RPBE on r2SCAN+rVV10 geometries predicts that a ferroelectric o-phase (Pca21) Hf0.5Zr0.5O2 (001) layer between two grounded W (110) contacts (8 cation planes thick, ordered alloy, bcc W strained to fit the film, abrupt single-domain model, polarization relative to cubic fluorite, Pt replacing the metal in the top electrode's first plane) (remark: not checked against measurements; an electrode reconstructed) has a change in mean electron barrier of both interfaces on polarization reversal (Pup − P_down) of 0.27 eV and an energy difference between polarization states (up minus down) of -0.64 J/m2. PBEsol on r2SCAN+rVV10 geometries predicts that a ferroelectric Pca2_1 Hf0.5Zr0.5O2(001) film sandwiched between O-terminated RuO2(100) electrodes under short-circuit conditions (8 cation planes thick, ordered alloy, rutile RuO2 strained to fit the film, abrupt single-domain model, polarization counted from cubic fluorite, with 1/2 H added for each outermost cation at its top interface) (remark: not checked against measurements; an electrode reconstructed; sensitive to spin) has a change in mean electron barrier of both interfaces on polarization reversal (Pup − P_down) of 0.35 eV. TASK on r2SCAN+rVV10 geometries gives a shorted capacitor of wurtzite Al0.67Sc0.33N (0001) on Pt(111) and under Au(111) (8 cation planes thick, ordered alloy with zigzag chains of the rarer cation, fcc Pt and fcc Au strained to fit the film, abrupt single-domain model) (remark: not checked against measurements) a change in mean electron barrier of both interfaces on polarization reversal (Pup − P_down) of -0.71 eV. r2SCAN+rVV10 gives a ferroelectric Pca2_1 Hf0.5Zr0.5O2(001) film sandwiched between Ta-terminated TaN(111) electrodes under short-circuit conditions (8 cation planes thick, ordered alloy, rock-salt TaN strained to fit the film, abrupt single-domain model, polarization counted from cubic fluorite, with 1/2 N added for each outermost cation at its top interface) (remark: not checked against measurements; an electrode reconstructed) a change in mean electron barrier of both interfaces on polarization reversal (Pup − P_down) of -0.41 eV, an energy difference between polarization states (up minus down) of 0.54 J/m2 and a first-order estimate of the voltage applied to the top electrode for equal stability of both polarities of -0.46 V. LDA on r2SCAN+rVV10 geometries predicts that the W(110)/wz-Al0.67Sc0.33N(0001)/W(110) heterostructure under short-circuit conditions (8 cation planes thick, ordered alloy with zigzag chains of the rarer cation, bcc W strained to fit the film, abrupt single-domain model, with 2/3 N added for each outermost cation at its top interface) (remark: not checked against measurements; an electrode reconstructed) has a change in mean electron barrier of both interfaces on polarization reversal (Pup − P_down) of -0.16 eV and an energy difference between polarization states (up minus down) of -1.64 J/m2. r2SCAN+rVV10 gives a polar Pca2_1 Hf0.5Zr0.5O2(001) slab between two RuAl(110) electrodes held at the same potential (8 cation planes thick, ordered alloy, CsCl-type RuAl strained to fit the film, abrupt single-domain model, polarization counted from cubic fluorite, with 1/2 N added for each outermost cation at its top interface) (remark: not checked against measurements) a change in mean electron barrier of both interfaces on polarization reversal (Pup − P_down) of -0.22 eV, an energy difference between polarization states (up minus down) of -0.25 J/m2 and a first-order estimate of the voltage applied to the top electrode for equal stability of both polarities of 0.24 V. r2SCAN+rVV10 predicts that a ferroelectric o-phase (Pca21) ZrO2 (001) layer between two grounded W (110) contacts (8 cation planes thick, bcc W strained to fit the film, abrupt single-domain model, polarization counted from cubic fluorite, with 1/2 F added for each outermost cation at its top interface) (remark: not checked against measurements) has a change in mean electron barrier of both interfaces on polarization reversal (Pup − P_down) of 0.06 eV, an energy difference between polarization states (up minus down) of -0.08 J/m2 and a first-order estimate of the voltage applied to the top electrode for equal stability of both polarities of 0.07 V. r2SCAN+rVV10 gives a shorted capacitor of wurtzite Al0.67Sc0.33N (0001) between Mo(110) electrodes (8 cation planes thick, ordered alloy with zigzag chains of the rarer cation, bcc Mo strained to fit the film, abrupt single-domain model, with 1/3 H added for each outermost cation at its top interface) (remark: not checked against measurements) a change in mean electron barrier of both interfaces on polarization reversal (Pup − P_down) of -0.01 eV, an energy difference between polarization states (up minus down) of -0.32 J/m2 and a first-order estimate of the voltage applied to the top electrode for equal stability of both polarities of 0.15 V. RPBE on r2SCAN+rVV10 geometries gives a ferroelectric o-phase (Pca21) ZrO2 (111) layer between two grounded Ru (0001) contacts (6 cation planes thick, hcp Ru strained to fit the film, abrupt single-domain model, polarization counted from cubic fluorite, with 1/2 O removed for each outermost cation at its top interface) (remark: not checked against measurements) a change in mean electron barrier of both interfaces on polarization reversal (Pup − P_down) of -0.12 eV and an energy difference between polarization states (up minus down) of -0.16 J/m2. TASK on r2SCAN+rVV10 geometries predicts that a ferroelectric o-phase (Pca21) HfO2 (001) layer between two grounded Mo (110) contacts (8 cation planes thick, bcc Mo strained to fit the film, abrupt single-domain model, polarization counted from cubic fluorite, with 1 O added for each outermost cation at its top interface) (remark: not checked against measurements) has a change in mean electron barrier of both interfaces on polarization reversal (Pup − P_down) of -0.50 eV. RPBE on r2SCAN+rVV10 geometries predicts that a capacitor stack at 0 V (film: wurtzite Al0.67Sc0.33N (0001), both electrodes: Ru (0001)) (8 cation planes thick, ordered alloy with zigzag chains of the rarer cation, hcp Ru strained to fit the film, abrupt single-domain model, with 2/3 N added for each outermost cation at its top interface) (remark: not checked against measurements) has a change in mean electron barrier of both interfaces on polarization reversal (Pup − P_down) of -0.22 eV and an energy difference between polarization states (up minus down) of -1.84 J/m2. r2SCAN+rVV10 predicts that a shorted capacitor of polar (Pca21) Hf0.5Zr0.5O2 (001) on Ti-ended TiN(111) and under Nb-ended NbN(111) (8 cation planes thick, ordered alloy, rock-salt TiN and rock-salt NbN strained to fit the film, abrupt single-domain model, polarization counted from cubic fluorite) (remark: not checked against measurements; an electrode reconstructed; electrons in the film probably pin an interface's barrier) has a change in mean electron barrier of both interfaces on polarization reversal (Pup − P_down) of -0.11 eV. LDA on r2SCAN+rVV10 geometries predicts that a ferroelectric Pca2_1 Hf0.5Zr0.5O2(001) film sandwiched between Ti-terminated TiN(111) electrodes under short-circuit conditions (8 cation planes thick, ordered alloy, rock-salt TiN strained to fit the film, abrupt single-domain model, polarization counted from cubic fluorite, with W in place of the metal of the electrode's first plane at its top interface) (remark: not checked against measurements) has a change in mean electron barrier of both interfaces on polarization reversal (Pup − P_down) of 0.37 eV and an energy difference between polarization states (up minus down) of -1.13 J/m2. TASK on r2SCAN+rVV10 geometries predicts that a zero-bias junction of w-Al0.67Sc0.33N(0001) with Ti-terminated TiN(111) on both sides (8 cation planes thick, ordered alloy with zigzag chains of the rarer cation, rock-salt TiN strained to fit the film, abrupt single-domain model, with 1 N removed and 1 O added for each outermost cation at its top interface) (remark: not checked against measurements; the electrode is strained by up to 5.6%; a band edge is near the Fermi level in r2SCAN+rVV10, so carriers may spill into the film) has a change in mean electron barrier of both interfaces on polarization reversal (Pup − P_down) of -1.30 eV. LDA on r2SCAN+rVV10 geometries predicts that a ferroelectric o-phase (Pca21) Hf0.5Zr0.5O2 (001) layer between two grounded Mo (110) contacts (8 cation planes thick, ordered alloy, bcc Mo strained to fit the film, abrupt single-domain model, polarization counted from cubic fluorite, with Hf in place of all the outermost cations at its top interface) (remark: not checked against measurements) has a change in mean electron barrier of both interfaces on polarization reversal (Pup − P_down) of -0.03 eV and an energy difference between polarization states (up minus down) of -0.01 J/m2.